Calculated properties

Ni2ZrAl (Fm-3m); r2SCAN; density 6.95 g/cc; cohesive energy (E_coh) 5.25 eV/atom; electronic DOS g(E_F) 0.78 per eV per atom
La2Pd2Pb (P4/mbm); r2SCAN; density 9.16 g/cc; energy above the convex hull of competing phases -41 meV atom⁻¹; cohesive energy (E_coh) 4.68 eV/atom; electronic DOS g(E_F) 0.52 per eV per atom
CuZn4PS3 (R3m); r2SCAN; density 4.48 g/cc; energy above the convex hull of competing phases 37 meV atom⁻¹; cohesive energy (E_coh) 3.14 eV/atom
YRu2RhB (P4/mmm); PBEsol; density 9.41 g/cc; electronic DOS g(E_F) 0.64 per eV per atom
Na2S2 (sodium disulphide) (Pnnm); r2SCAN; density 1.93 g/cc; energy above the convex hull of competing phases 40 meV atom⁻¹; cohesive energy (E_coh) 2.98 eV/atom [expt.: Na2S2 (α, Na2O2 type, P-62m): density 2.01 g/cm³]
BaNH (barium imide) (Pnma); r2SCAN+rVV10; density 4.95 g/cc; energy above the convex hull of competing phases -78 meV atom⁻¹; cohesive energy (E_coh) 3.90 eV/atom
KTi3Bi3Te (R-3m); r2SCAN; density 7.24 g/cc; energy above the convex hull of competing phases 11 meV atom⁻¹; cohesive energy (E_coh) 3.50 eV/atom; electronic DOS g(E_F) 0.39 per eV per atom
A15 Nb3Ge (Pm-3n); r2SCAN; density 8.56 g/cc; cohesive energy (E_coh) 6.13 eV/atom; electronic DOS g(E_F) 1.34 per eV per atom [expt.: density 8.47 g/cm³ (β-W type, X-ray density)]
TiNb2Ge2 (P4/mbm); r2SCAN; density 7.66 g/cc; energy above the convex hull of competing phases 11 meV atom⁻¹; cohesive energy (E_coh) 5.66 eV/atom; electronic DOS g(E_F) 0.28 per eV per atom
Li2AgPb (F-43m); r2SCAN; density 7.30 g/cc; energy above the convex hull of competing phases -15 meV atom⁻¹; cohesive energy (E_coh) 2.51 eV/atom; electronic DOS g(E_F) 0.26 per eV per atom
LiCuPtO2 (Cmcm); r2SCAN; density 9.71 g/cc; energy above the convex hull of competing phases 65 meV atom⁻¹; cohesive energy (E_coh) 4.39 eV/atom; electronic DOS g(E_F) 0.33 per eV per atom
ZrV2H3 (R-3m); r2SCAN; density 5.66 g/cc; energy above the convex hull of competing phases 55 meV atom⁻¹; cohesive energy (E_coh) 4.03 eV/atom; electronic DOS g(E_F) 0.32 per eV per atom
MgInGaTe4 (I-4); r2SCAN+rVV10; density 5.12 g/cc; cohesive energy (E_coh) 3.09 eV/atom
YNiSi3 (Cmmm); r2SCAN; density 4.74 g/cc; cohesive energy (E_coh) 5.26 eV/atom; electronic DOS g(E_F) 0.244 per eV per atom
pyrite-type CdSe2 (Pa-3); r2SCAN+rVV10; density 6.14 g/cc; energy above the convex hull of competing phases 18 meV atom⁻¹; cohesive energy (E_coh) 2.71 eV/atom
Pb2FeVO6 (Pm); r2SCAN+U; density 7.65 g/cc
Mg3B16 (Pm); r2SCAN; density 2.30 g/cc; cohesive energy (E_coh) 5.52 eV/atom; electronic DOS g(E_F) 0.067 per eV per atom
Os2VGa (I4/mmm); r2SCAN; density 15.29 g/cc; cohesive energy (E_coh) 6.24 eV/atom; electronic DOS g(E_F) 0.188 per eV per atom
WO3 (tungstic oxide) (P31m); r2SCAN+U; density 6.36 g/cc; energy above the convex hull of competing phases 13 meV atom⁻¹ [expt.: WO3 (monoclinic, P21/c): density 7.2 g/cm³]
SrPb2Bi2 (R-3m); r2SCAN+rVV10; density 8.50 g/cc; energy above the convex hull of competing phases 0 meV atom⁻¹; cohesive energy (E_coh) 3.08 eV/atom; electronic DOS g(E_F) 0.04 per eV per atom
Pb2(CO3)F2 (Cm); r2SCAN+rVV10; density 6.95 g/cc; energy above the convex hull of competing phases 65 meV atom⁻¹; cohesive energy (E_coh) 4.90 eV/atom
Sc3FeC4 (Immm); r2SCAN; density 4.41 g/cc; energy above the convex hull of competing phases -14 meV atom⁻¹; cohesive energy (E_coh) 6.40 eV/atom; electronic DOS g(E_F) 0.40 per eV per atom
AcHO (Pnma); r2SCAN; density 7.73 g/cc; energy above the convex hull of competing phases -61 meV atom⁻¹; cohesive energy (E_coh) 5.26 eV/atom
Ba3Pd2Bi2S (P63/mmc); r2SCAN; density 6.90 g/cc; energy above the convex hull of competing phases 16 meV atom⁻¹; cohesive energy (E_coh) 3.96 eV/atom; electronic DOS g(E_F) 0.51 per eV per atom
marcasite-type ruthenium diphosphide; r2SCAN; density 6.19 g/cc; energy above the convex hull of competing phases -76 meV atom⁻¹; cohesive energy (E_coh) 5.05 eV/atom [expt.: density 6.256 g/cm³ (loellingite, 298 K)]
Cs2AgAuCl6 (I4/mmm); r2SCAN+rVV10; density 4.57 g/cc; energy above the convex hull of competing phases -16 meV atom⁻¹; cohesive energy (E_coh) 3.02 eV/atom
K3TbF6 (R3); r2SCAN; density 3.36 g/cc; energy above the convex hull of competing phases 40 meV atom⁻¹
YSnSbO6 (P321); r2SCAN; density 6.28 g/cc; energy above the convex hull of competing phases 113 meV atom⁻¹; cohesive energy (E_coh) 5.26 eV/atom
Rh2Cd5 (Pbam); r2SCAN; density 9.65 g/cc; energy above the convex hull of competing phases -22 meV atom⁻¹; cohesive energy (E_coh) 2.52 eV/atom; electronic DOS g(E_F) 0.40 per eV per atom
RbPbBi (Imm2); r2SCAN+rVV10; density 7.45 g/cc; energy above the convex hull of competing phases -41 meV atom⁻¹; cohesive energy (E_coh) 2.54 eV/atom; electronic DOS g(E_F) 0.19 per eV per atom
TaNbN2Cl2 (Pmm2); r2SCAN; density 5.59 g/cc; energy above the convex hull of competing phases 58 meV atom⁻¹; cohesive energy (E_coh) 5.79 eV/atom; electronic DOS g(E_F) 0.23 per eV per atom
K8Li6Be6SiF30 (P3); r2SCAN+rVV10; density 2.14 g/cc; cohesive energy (E_coh) 4.75 eV/atom